Compound & Symmetry & Method & Remark & Result \\
\hline
FeSb$_{2}$O$_{3}$Br$_{2}$ & P-1 & r²SCAN+U+rVV10 & - & calculated smallest direct gap 2.50 eV; calculated electronic band gap E$_{g}$ with SOC included 2.43 eV \\
C$_{12}$H$_{28}$O$_{4}$P$_{2}$S$_{4}$ & P-1 & r²SCAN+rVV10 & - & calculated smallest direct gap 3.29 eV \\
Th3As2N2 & C2/m & r²SCAN & - & calculated smallest direct gap 1.11 eV; calculated electronic band gap E$_{g}$ with SOC included 0.79 eV \\
Ta$_{3}$SeBr$_{7}$ & P3m1 & HSE & - & calculated smallest direct gap 1.52 eV; calculated electronic band gap E$_{g}$ with SOC included 1.53 eV; calculated min. direct gap (incl. SOC) 1.53 eV \\
Mg3(AsO4)2 & I-4 & HSE & - & calculated smallest direct gap 5.64 eV; calculated electronic band gap E$_{g}$ with SOC included 5.45 eV \\
KTh2V3O12 & C2/c & HSE & - & calculated smallest direct gap 4.99 eV; calculated electronic band gap E$_{g}$ with SOC included 4.94 eV; calculated min. direct gap (incl. SOC) 4.99 eV \\
C$_{8}$H$_{6}$F$_{8}$N$_{4}$O$_{8}$ & P2$_{1}$/c & HSE & - & calculated smallest direct gap 5.78 eV; calculated electronic band gap E$_{g}$ with SOC included 5.74 eV \\
Be$_{3}$Fe$_{4}$Si$_{3}$O$_{12}$Se & P2 & HSE & - & calculated smallest direct gap 3.73 eV \\
C16H17ClO6 & C2 & r²SCAN+rVV10 & - & calculated smallest direct gap 4.06 eV \\
MgMn$_{5}$Ti(PO$_{4}$)$_{6}$ & P1 & HSE & - & calculated smallest direct gap 2.58 eV \\
SmErIn$_{2}$Se$_{4}$ & P2/m & HSE & 4f levels left out & calculated smallest direct gap 1.14 eV \\
AgPu(SO$_{4}$)$_{2}$ & C2/m & HSE & - & calculated smallest direct gap 3.72 eV \\